trigonal InAgAu₂Co (space group P3m1, no. 156) | r2SCAN | D(E) averaged from about 0.2 eV below to about 0.2 eV above EF 0.370 states/eV per atom | electron spin polarization in an energy window around EF -23.01 % | maximum site-projected spin moment 1.978 μ_B
Ru2GeZn (space group P4/mmm) | PET-OMat-S (machine-learned potential) (remark: without LO-TO splitting) | highest optical phonon frequency at Γ 213 1/cm
rhombohedral ScLaCS (space group R3m, no. 160) | r2SCAN | theoretical min. direct gap 0.651 eV
Ge4SnC3 (space group P3m1) | OFR2 | D(E) averaged from about 0.2 eV below to about 0.2 eV above EF 0.197 states/eV per atom